{"compound": "GaN (gallium nitride)", "system": "interstitial Co atom, charge +1, spin 1, about C3v symmetry, nucleus: Ga with 4 N at 1.94 to 1.95 Å, 4.06 Å from the atom with the most spin, mean of 3 alike", "method": "r2SCAN on HSE06 geometries", "CQ(⁶⁹Ga) [MHz]": 7.30, "Voronoi spin population of the atom [electrons]": 0.011}